Formula  Symmetry  Case  Method  Remark  Result  experimental value
monoclinic CoCr2O5  P2_1  -  r2SCAN  -  total magnetic moment per atom 0.00 μB/atom  -
monoclinic MgO4Zn3  Cm  P3m1 site ordering  LDA  -  volume 11.5 Å³/atom  -
4H-CSi  -  (0001) in-plane biaxial strain of -2.4%  PBE  -  harmonic mean of the directional hole effective masses 0.726 m0; strain-induced change in total energy 24.48 meV per atom; average in-plane normal stress (+ tensile, − compressive) -15.39 GPa  unstrained CSi (4H, P63mc): hole mass 1 m_e (density-of-states)
rhombohedral C3Eu2Fe15Ga2  R-3m  -  PBE+U  -  total magnetic moment per atom 0.74 μB/atom  -
hexagonal MoRu  P-6m2  external pressure of 7.5 GPa  vdW-DF-cx  -  density of states N(E) averaged over approximately E_F ± 0.2 eV 0.873 states/eV per atom; mean Fermi velocity ⟨v_F⟩ 5.247 10⁵ m/s  -
trigonal AuCo2Cu3Sn6  P312  uniaxially strained by +2.4% along [11-20]  PBEsol  -  volume 18.4 Å³/atom  -
vacancy-ordered double perovskite Cs2TeCl6  Fm-3m  -2.4% uniaxial strain along [110], other dimensions held  PBE  doubtful  harmonic mean of the directional hole effective masses 2.479 m0  -
orthorhombic Ge2NbSi2Ti  F222  uniaxially strained by +2% along [010]  LAK  -  calculated band-gap energy 0.00 eV  -
monoclinic Al3O6Sc  Cm  -  MACE-MPA-0 (machine-learned potential)  without LO-TO splitting  highest Γ-point phonon frequency 792 cm⁻¹  -
orthorhombic GeSiSn2  Pmm2  -  r2SCAN  doubtful: it includes the strain energy of another functional's geometry  E_form 0.14 eV atom⁻¹  -
tetragonal Co2RuTa  P4/mmm  under +5.4% shear between [110] and [001]  PBE  -  calculated band-gap energy 0.00 eV  -
NbWMo2S8  P3m1  +1.5% uniaxial strain along [1-100]  rev-vdW-DF2  doubtful  density of states N(E) averaged over approximately E_F ± 0.4 eV 0.186 states/eV per atom  -
orthorhombic B2NSb  Cmm2  -  optB88-vdW  -  E_form 0.61 eV atom⁻¹  -
orthorhombic CGe7  Amm2  -  PW91  -  E_form 0.32 eV atom⁻¹  -
tetragonal CdO3SnZn  P4mm  -  PBE+D3(BJ)  -  a 3.971 Å; unit-cell parameter c 10.84 Å; ρ 6.694 g/cc; mean distance to the closest neighbouring atom 2.134 Å  -
Li2CdNb2O7  I4/mmm  -  WC  -  calculated band-gap energy 1.55 eV  -
monoclinic HfN4Si2  Cc  -  PBE  -  volume 10.9 Å³/atom  -
IrCu2Al6  P2/m  at 12 GPa  r2SCAN  -  volume 15.0 Å³/atom  -
monoclinic HfPtS4  P2/m  -  SevenNet-l3i5+D3(BJ) (machine-learned potential)  -  VRH shear modulus G 26.22 GPa; Young's modulus E in the Hill approximation 67.86 GPa; ν_VRH 0.294  -
rhombohedral Al5As3P2  R3m  -  GFN1-xTB (tight binding)  -  volume 21.5 Å³/atom  -
rhombohedral CdMn2Te4Zn  R3m  uniaxially strained by +0.8% along [11-20]  PBE  -  calculated band-gap energy 0.26 eV  -
rhombohedral MnSe3Sn  R3  AFM, alternating (0001) planes  r2SCAN  -  total magnetic moment per atom 0.16 μB/atom  -
trigonal AsCd2I  P3m1  under +4.5% shear between [0001] and [1-100]  LDA  -  strain-induced change in total energy 0.546 meV per atom; stress in shear 0.120 GPa  -
rhombohedral AgO6SbSn2  R3  -  CHGNet 0.3.0 (machine-learned potential)  -  volume 15.1 Å³/atom  -
rhombohedral AsGa2Sb  R3m  uniaxially strained by +4.5% along [0001]  r2SCAN  -  avg. transverse strain ε_T -0.715 %  -
Co2PtNi9  P4/mmm  -  PET-OMat-S (machine-learned potential)  -  incompressibility 198 GPa  -
monoclinic MoS2Se2W  Pm  (001) in-plane biaxial strain of +2%  PBE+D3(BJ)  -  a 5.673 Å; lattice parameter b 3.278 Å; unit-cell parameter c 12.40 Å; ρ 7.230 g/cc; mean distance to the closest neighbouring atom 2.459 Å; shortest S nearest-neighbour distance 2.417 Å  -
monoclinic CdGe2O7Sn  C2  (001) in-plane biaxial strain of -2.4%  LDA  -  volume 12.3 Å³/atom  -
hcp Zr  -  -  PBEsol  -  ρ 6.742 g/cc; mean distance to the closest neighbouring atom 3.151 Å; a 3.184 Å; unit-cell parameter c 5.118 Å; ⟨d_NN⟩ (Zr site, 12-fold coordination) 3.168 Å  density 6570 kg/m³, or 6.57 g/cm³ (300 K), a = 3.231, c = 5.148 Å (α, hcp, 298 K)
rhombohedral CoPd  R-3m  uniaxially strained by +1.5% along [0001]  PBE  -  a 2.671 Å; unit-cell parameter c 13.08 Å; ρ 10.19 g/cc; mean distance to the closest neighbouring atom 2.671 Å; shortest Co nearest-neighbour distance 2.671 Å; maximum distance from Co to its first-shell neighbors 2.671 Å  -
2H-CGe  -  -  r2SCAN+D3(BJ)  -  calculated smallest direct gap 3.375 eV  -
Si3GeN4SeO  P1  +0.75% biaxial strain in the (100) plane  PBE  doubtful  harmonic mean of the directional hole effective masses 3.367 m0  -